DFT results

Compound & Space group & System & Method & Remark & Surface formation energy [J m⁻²] \\
\hline
VO2 & I4/m & (100) surface, 15.0 Å film & DFT (LDA) & doubtful: it includes the strain energy of another functional's geometry & 0.74 \\